Calculated properties

O diffusion through the O-Si⁴⁺-O unit at site 1 in a-SiO2 model B (∠Si-O-Si = 117° and 130°) / DFT-HSE06 / reaction energy of the hop -0.08 eV
Σ13(510) boundary in molybdenum decorated with oxygen at interstitial void 1 / DFT-r2SCAN / per-defect segregation energy -2.24 eV / grain boundary energy per unit area 0.54 J m-2 / grain boundary excess volume 0.315 Å / area-specific resistance (ASR) 0.911 fΩ m²
Si hopping along Si⁰-Si³⁺-O at a Si(110)/SiO2 interface, model A (entry 7: Si-Si 2.34 Å, Si-O-Si 131°) / HSE06 (CP2K, on a learned potential's structure, auxiliary basis: admm-tz2p, mesh: 2, mesh basis: TZV2P) / reaction energy of the hop -0.140 eV
O adsorbed on monolayer Tc on Ir/W(110) under -3% strain / r2SCAN (our DFT code, free layers: 2, k points: 12, layers: 4) / adsorption energy E_ads of O at 1/4 monolayer -6.32 eV
B hop along Si²⁺-O-Si³⁺ at Si(001)/SiO2 (interface model B, across site 19, ∠Si-O-Si = 148°, ε = +3.8%) / PET-MAD (a learned potential) / reaction energy of the hop 0.870 eV
Ga hopping along Si²⁺-CH2(for O)-Si²⁺ at a thick Si(001)/SiO2 interface, model F (across 12: Si-O-Si 141°) at -0.1% strain with charge +1 / DFT-HSE06 / energy of formation relative to the atom in the silicon crystal and an identically charged host 2.36 eV / reaction energy of the hop -1.19 eV / migration barrier 0.22 eV
In dopant occupying Si site 2 in plane 1 of an amorphous Co0.50Si0.50 contact to Si (3 Co and 4 Si nearest neighbors, sample 1) / r2SCAN (VASP, unrelaxed, k points: 4, spin orbit: False) / segregation energy relative to the bulk -0.27 eV / electron barrier height shift 0.02 eV
the insertion of AlF into H3Si-F / CCSD(T) (Psi4, basis: cc-pV(T+d)Z) / insertion activation energy ΔE‡ 77.86 kJ mol⁻¹